Simulation summary

According to r2SCAN+D3(BJ), the V_Se (q = 0) defect (site 7 of 8) in Ta2SnPtSe8 (P3m1) (cell size N_atoms = 36) has an avg. 1NN radial relaxation around the defect (+ outward, − inward) of 0.405 Å and a maximum host-atom displacement of 0.439 Å.

According to PET-OMAD-S (machine-learned potential), Zr6GeSb2(10-10) (P-62m) (19.5 Å slab) has a surface energy of 1.5 J/m^2.

According to r2SCAN+rVV10, PbIn2F4 (I4/mmm) has a calculated direct gap Eg,dir of 2.223 eV.

At the MS-B86bl level, the Sr_Ba defect (6-fold site) in Ba2Ca2PBiO (I4mm) (1-in-10 replacement) (remark: doubtful: it includes the strain energy of another functional's geometry) shows a substitution energy of 0.1 eV.

At the HSEsol level, the (100) surface of Ca2MgPt2 (Immm) (6.4 Å film) (remark: doubtful: it includes the strain energy of another functional's geometry) shows a surface energy of 1.1 J/m^2.

At the optPBE-vdW level, V substituting for Zr in Zr3TiSe8 (R-3m) (1 in 6) shows a substitution energy of 2.5 eV.

According to PBE0, TiCuNaF6 (P312) (remark: doubtful: it includes the strain energy of another functional's geometry) has an energy of mixing ΔE_mix (reference states: Na2TiF6 and Cu2TiF6, both in space group P-31m) of 3.020 meV/atom.

At the OFR2 level, L12 Al3Nb shows a calculated band gap Eg of 0.0 eV. Experimentally, Al3Nb (phase not stated) has a band gap of 0 eV (metallic, no gap).

At the DFT-PBEsol level, the (100) surface of Pt4CuSn (C2/m) (8.8 Å film) shows a workfunction of 5.2 eV.

At the DFT-HSE06 level, the Sc_Cu defect (site 2 of 2) in Nb2Cu3O8 (P-1) (16.7% Sc doping) (remark: not the ground state) shows a calculated E_gap (HOMO-LUMO) of 1.946 eV, a net spin magnetization integrated over the cell of 4 μB and a largest single-site spin moment (m_max) of 0.758 μB.

According to DFT-HSE06, InHg2RbTe4(010) (I222) (8.8 Å slab) has a calculated band gap Eg of 2.7 eV.

At the DFT (LDA) level, the Sc_Hf defect in Al5NiHf (P4/mmm) (1-in-4 replacement) (remark: doubtful: it includes the strain energy of another functional's geometry) shows a substitution energy of -0.5 eV.